zinc-blende SiC, C-site Cl, q = +3
functional: DFT-PBEsol
remark: from a small supercell, whose images affect the defect strongly
nearest-neighbor Cl–Si distance (4 Si atoms): 2.27 angstrom
Cl–Si stretching force constant for the 4 nearest Si neighbors: 3.2 eV/Å²